1. Cs4PtCN2 (C2/m), no spin: r²SCAN D_calc 4.62 g/cm^3, cohesive energy Ec 3.59 eV per atom
2. antiperovskite Fe₃CuN: r²SCAN D_calc 7.51 g/cm^3, cohesive energy Ec 4.54 eV per atom, N(EF) 0.628 per eV per atom
3. orthorhombic TaMoC (P2₁2₁2), no spin: r²SCAN D_calc 12.26 g/cm^3, cohesive energy Ec 7.49 eV per atom, N(EF) 0.36 per eV per atom
4. hexagonal Ta₂Mo₃B₄ (P6̄m2): PBE D_calc 11.20 g/cm^3, E_compound − E_competing phases 65 meV per atom, cohesive energy Ec 7.25 eV per atom, N(EF) 0.41 per eV per atom